excess hydrogen atom in a-Ta50Si20N30, in one cell, at the highest saddle of the easiest endless path, with nearby atoms Si 1.88, Ta 1.91, Ta 2.35 Å away by r²SCAN (remark: a learned potential made the glass) -> imaginary vibrational frequency of H in the fixed host (lowest of three modes) 796 cm⁻¹, vibrational frequency of H in the fixed host (middle of three modes) 737 cm⁻¹, vibrational frequency of H in the fixed host (highest of three modes) 1474 cm⁻¹